Calculated properties

1. CaTiS3 (calcium titanium sulfide) [Pnma]: r2SCAN shifted to the HSE06 gap long-wavelength limit of the optical refractive index n_∞ 3.55, ε_∞ 12.6, refractive index n (λ = 589 nm) 4.18, static electronic birefringence 0.135, Δn at 589 nm 0.338, optical absorption edge at 1 μm⁻¹ (direct transitions only) 1.11 eV
2. AlGaHgTe2Se2 [C2]: r2SCAN+rVV10 hole effective mass at 8° from the a axis 0.19 m_e, hole effective mass along b 0.71 m_e, hole effective mass m_h* at 8° from the (001) normal 1.9 m_e
3. Tb2HfS5 [Pnma]: DFT (r2SCAN) K/G 1.84, longitudinal wave speed c_L 4.89 km/s, shear wave velocity 2.74 km/s, Debye velocity 3.05 km/s, Debye temperature (Θ_D) 333 K, minimum lattice thermal conductivity κ_min 0.78 W/(m·K)
4. RhNiCa2Ge2 [P-4m2]: DFT (r2SCAN) 3d orbital population per Ni atom (occupied states) 8.9, DOS-weighted average of E − E_F over occupied Ni 3d states -2.21 eV, 4d orbital population per Rh atom (occupied states) 8.5, DOS-weighted average of E − E_F over occupied Rh 4d states -2.99 eV, 4s orbital population per Ge atom (occupied states) 1.6, DOS-weighted average of E − E_F over occupied Ge 4s states -9.05 eV
5. BiRuSc2 [P4/mmm]: DFT (r2SCAN) formation energy from the elements -0.6 eV/atom
6. RhSc6O12 [R-3]: DFT (r2SCAN) electron effective mass for density of states calculations 8.1 m_e, 300 K effective density of conduction-band states N_C 5.8e+20 per cm³, energy separation to the next conduction band of the same spin 0.02 eV, m_h 5.1 m_e, m*_DOS,h 6.1 m_e, effective density of states at the valence band edge at 300 K 3.8e+20 per cm³
7. SrRh2P4O14 [P-1]: DFT (r2SCAN) 4d orbital population per Rh atom (occupied states) 7.2, occupied Rh 4d band centre relative to the VBM -2.20 eV, 3p orbital population per P atom (occupied states) 1.1, occupied P 3p band centre relative to the VBM -6.94 eV, 2p orbital population per O atom (occupied states) 5.0, occupied O 2p band centre relative to the VBM -4.62 eV
8. C11H8BrHgI2N3O [C2/m]: r2SCAN+rVV10 Hg–N nearest-neighbor distance 2.48 Å, Hg–I nearest-neighbor distance 2.65 Å
9. RuFeO4 [I4_1md]: r2SCAN+U elastic constant C11 430 GPa, elastic constant C12 36.3 GPa, elastic constant C13 148 GPa, elastic constant C33 396 GPa, elastic constant C44 108 GPa, elastic constant C66 25.0 GPa
10. Ni(SCN)2 [C2/m]: r2SCAN+rVV10 K/G 1.85, longitudinal wave speed c_L 4.44 km/s, shear wave velocity 2.49 km/s, Debye velocity 2.77 km/s, Debye temperature (Θ_D) 330 K, minimum lattice thermal conductivity κ_min 0.84 W/(m·K)
11. GaPt4MgSc2 [P4/mmm]: DFT (r2SCAN) colour parameter L* 81, colour parameter a* 0.00, b* coordinate in CIELAB colour space 20, CIELAB chroma C* 20
12. Pd4HfSc5 [P4/mmm]: DFT (r2SCAN) volume-normalised absorption cross-section of a small spherical particle in water over 400–700 nm 30 μm²/μm³, volume-normalised absorption cross-section of a small spherical particle in water over 700–1350 nm 5.4 μm²/μm³